DFT results

crystal	symmetry	case	method	remark	result	experiment
AlTaZrC	P6₃mc	same cell size and shape as TiTaAlC	r2SCAN	-	average nearest-neighbor distance ⟨d_NN⟩ 2.311 Å; mean bond length between the Zr site and its 3 nearest neighbours 2.224 Å	-
Sr₂SiO₄	I4/mmm	same cell size and shape as Ca₂SiO₄	r2SCAN	-	average nearest-neighbor distance ⟨d_NN⟩ 1.937 Å; mean bond length between the Sr site and its 9 nearest neighbours 2.487 Å	-
Ga₃AuSr	I4mm	same cell size and shape as SrNiGa₃	r2SCAN	-	average nearest-neighbor distance ⟨d_NN⟩ 2.645 Å; mean bond length between the Au site and its 5 nearest neighbours 2.517 Å	-
Sc₂Sr₃O₆	I4/mmm	same cell size and shape as Sr₃Al₂O₆	r2SCAN	-	average nearest-neighbor distance ⟨d_NN⟩ 2.064 Å; mean bond length between the Sc site and its 5 nearest neighbours 1.942 Å	-
SnZn₃Mg₃O₈	C2/m	same cell size and shape as Mg₃Zn₃GeO₈	r2SCAN	-	average nearest-neighbor distance ⟨d_NN⟩ 2.071 Å; mean bond length between the Sn site and its 6 nearest neighbours 2.033 Å	-
GaCdCsCl₆	P312	same cell size and shape as CsPbGaCl₆	r2SCAN	-	average nearest-neighbor distance ⟨d_NN⟩ 2.588 Å; mean bond length between the Cd site and its 6 nearest neighbours 2.730 Å	-
Ti2Sn2Te3SSe4	P1	+1.2% shear strain between [010] and [001]	HSE06	-	average nearest-neighbor distance ⟨d_NN⟩ 2.441 Å; smallest first-neighbour distance of sulfur 2.262 Å; longest S–neighbour distance in the first coordination sphere 2.428 Å	-
NbZrN₂	Pmma	same cell size and shape as TaNbN₂	r2SCAN	-	average nearest-neighbor distance ⟨d_NN⟩ 2.208 Å; mean bond length between the Zr site and its 6 nearest neighbours 2.209 Å	-
Lu₂CN₂O₂	P6₃/mmc	same cell size and shape as Y₂CN₂O₂	r2SCAN	-	average nearest-neighbor distance ⟨d_NN⟩ 1.796 Å; mean bond length between the Lu site and its 7 nearest neighbours 2.379 Å	-
HgO	Pm3̄n	same cell size and shape as CdO	r2SCAN	-	average nearest-neighbor distance ⟨d_NN⟩ 2.198 Å; mean bond length between the Hg site and its 4 nearest neighbours 2.198 Å	-
Ga4Al3P3Sb4	R3m	+4.5% shear strain between [0001] and [1-100]	r2SCAN	-	average nearest-neighbor distance ⟨d_NN⟩ 2.467 Å; smallest first-neighbour distance of aluminum 2.366 Å; longest Al–neighbour distance in the first coordination sphere 2.672 Å	-
Zn₂Ag₂Y	I4/mmm	under biaxial strain of +2.4% in the (110) plane, other dimensions fixed	r2SCAN	-	average nearest-neighbor distance ⟨d_NN⟩ 2.692 Å; smallest first-neighbour distance of silver 2.670 Å; longest Ag–neighbour distance in the first coordination sphere 2.968 Å	-
Rh2ZnIn	P4/mmm	+2% biaxial strain in the (110) plane, other dimensions held	r2SCAN	-	average nearest-neighbor distance ⟨d_NN⟩ 2.671 Å; smallest first-neighbour distance of indium 2.758 Å; longest In–neighbour distance in the first coordination sphere 3.139 Å	-
TeN₂	Fd3̄m	same cell size and shape as WN₂	r2SCAN	-	average nearest-neighbor distance ⟨d_NN⟩ 1.841 Å; mean bond length between the Te site and its 4 nearest neighbours 1.841 Å	-
BaSiO₃	R3̄m	uniaxial strain ∥ [11̄00]: -4.5%, transverse dimensions constant	r2SCAN	-	average nearest-neighbor distance ⟨d_NN⟩ 1.973 Å; smallest first-neighbour distance of silicon 1.780 Å; longest Si–neighbour distance in the first coordination sphere 1.849 Å	-
MoGe	Cmcm	on the lattice of MoSi	r2SCAN	-	average nearest-neighbor distance ⟨d_NN⟩ 2.425 Å; mean bond length between the Ge site and its 9 nearest neighbours 2.573 Å	-
W₄Zn₃CdO₁₆	P2	same cell size and shape as MgZn₃W₄O₁₆	r2SCAN	-	average nearest-neighbor distance ⟨d_NN⟩ 1.863 Å; mean bond length between the Cd site and its 6 nearest neighbours 2.199 Å	-
GaZn₂NaO₄	I4̄2m	under biaxial strain of +2% in the (110) plane, other dimensions fixed	r2SCAN	-	average nearest-neighbor distance ⟨d_NN⟩ 1.951 Å; smallest first-neighbour distance of zinc 2.007 Å; longest Zn–neighbour distance in the first coordination sphere 2.016 Å	-
Hg₂Tl₂RbCsS₄	P2	under biaxial strain of +1% in the (001) plane, other dimensions fixed	r2SCAN	-	average nearest-neighbor distance ⟨d_NN⟩ 2.675 Å; smallest first-neighbour distance of mercury 2.340 Å; longest Hg–neighbour distance in the first coordination sphere 2.341 Å	-
Al₄PAs₃	P4̄m2	under biaxial strain of +3% in the (001) plane, other dimensions fixed	r2SCAN	-	average nearest-neighbor distance ⟨d_NN⟩ 2.478 Å; smallest first-neighbour distance of arsenic 2.497 Å; longest As–neighbour distance in the first coordination sphere 2.499 Å	-
SrSb₂SnO₆	R3	uniaxial strain ∥ [0001]: +4.5%, transverse dimensions constant	PBEsol	-	average nearest-neighbor distance ⟨d_NN⟩ 2.056 Å; smallest first-neighbour distance of oxygen 1.993 Å; longest O–neighbour distance in the first coordination sphere 2.349 Å	-
rock salt GeSe	-	-	rVV10	doubtful	average nearest-neighbor distance ⟨d_NN⟩ 2.870 Å; a 5.740 Å; mean bond length between the Se site and its 6 nearest neighbours 2.870 Å	a = 5.73 Å (high-temperature cubic B1)